First-principles data

With M08-SO, we obtain for ordered As<sub>2</sub>Se<sub>1.5</sub>Te<sub>1.5</sub> [Cm] (-3% biaxial strain in the (100) plane, other dimensions held) a computed band gap of 2.29 eV. In the lab, unstrained As2Se1.5Te1.5 (alloy, amorphous) shows an optical gap of 0.94 eV (optical absorption edge).
Calculations on TiSi<sub>2</sub>C<sub>3</sub> [P3m1] with PET-OMAD-S (machine-learned potential) yield a lowest optical phonon at the zone centre (negative if imaginary) of 124.5 cm⁻¹, a mean lattice thermal conductivity at 300 K of 122.2 W/(m K), a lattice thermal conductivity across the c axis at 300 K of 151.2 W/(m K), a lattice thermal conductivity along the c axis at 300 K of 64.33 W/(m K) and a mean lattice thermal conductivity at 300 K with a single isotope of each element of 137.9 W/(m K).
With PBEsol, we obtain for InRh<sub>2</sub>Ba [R-3m] (remark: without LO-TO splitting) a top optical phonon of 214 cm-1.
Calculations on SnNiBaSb [Cmcm] with r2SCAN yield a density of 6.877 g/cm³, a mean distance to the nearest neighbour of 2.780 Å, a lattice constant a of 4.820 Å, a lattice constant b of 18.53 Å, a lattice constant c of 4.720 Å and a mean distance from the Ni site to its 5 nearest neighbours of 2.614 Å.
With WC, we obtain for HgAg<sub>2</sub>SiTe<sub>4</sub> [I-42m] (remark: doubtful: it includes the strain energy of another functional's geometry) an energy of formation of -0.03 eV/atom.
With r2SCAN, we obtain for ordered Ga<sub>0.5</sub>Al<sub>0.5</sub>As<sub>0.5</sub>Sb<sub>0.5</sub> [Pmc2<sub>1</sub>] a lowest optical phonon at the zone centre (negative if imaginary) of 53.82 cm⁻¹.
With PET-OMAD-S (machine-learned potential), we obtain for Mg<sub>3</sub>BeSeTe<sub>3</sub> [Cm] a shear modulus (Hill average) of 12.96 GPa, a Young's modulus (Hill average) of 35.19 GPa, a Poisson's ratio (Hill average) of 0.357, a longitudinal speed of sound in a polycrystal of 3.833 km/s, a transverse speed of sound in a polycrystal of 1.807 km/s and an elastic Debye temperature of 198.4 K.
With GFN1-xTB (tight binding), we obtain for Cu<sub>2</sub>AgI<sub>4</sub> [P-42m] (+2.4% biaxial strain in the (001) plane) (remark: doubtful: the average over energy may be far from the value at the Fermi level itself, and can even change the other way) a density of states within about 0.2 eV of the Fermi level of 1.263 states/eV per atom.